First-principles data

hydroxylated m-HfO2(-111) surface (OH coverage: 2.3 nm⁻² terminal, 2.3 nm⁻² bridging), band of the Mo-O stretch of O bonded to Mo (one mode per cell) at the reacting site after the step O-H* + MoF6 → O-MoF5* + HF, 1.3 nm² cell; PBEsol (remark: not checked against measurements; other bonds also changed, which the equation doesn't show; the product may have lower forms; rough, from few k-points); IR band intensity per simulation cell (sum over both field directions parallel to the surface): 220 km/mol
pristine Ge(100) in the p(2×2) asymmetric-dimer structure, band of the antisymmetric C-H stretch of CH3 bonded to N (the higher in wavenumber of 2 such; 6 modes per cell) at the reacting site after the step Hf(NEtMe)4 → Hf(NEtMe)3* + NEtMe*, 1.3 nm² cell; PBEsol (remark: not checked against measurements; another conformer than in r2SCAN+rVV10; the product may have lower forms); integrated IR absorption intensity per cell, polarised along the surface normal: 16 km/mol
amorphous InGaZnO4 with 6.9 OH per nm², band of the Si-H stretch of SiH3 bonded to O (the highest in wavenumber of 3 such; one mode per cell) at the reacting site before the step O-H* + O-SiH3* → (O)2SiH2* + H2 (earlier: SiH3(NiPr2) binds at O-H and loses NiPr2 as HNiPr2), 1.2 nm² cell; rev-vdW-DF2 (remark: not checked against measurements; one small patch, and a learned potential made the glass); integrated IR absorption intensity per cell, polarised along the surface normal: 35 km/mol
Mo(110) with no preadsorbed species, band of the symmetric Mo-Si stretch of SiH bonded to three Mo (one mode per cell) at the reacting site before the step SiH3* → SiH2* + H* (earlier: SiH4 dissociates at its bond to H), 1.1 nm² cell; r²SCAN+rVV10 (remark: not checked against measurements); integrated IR absorption intensity per cell, polarised along the surface normal: 2.5 km/mol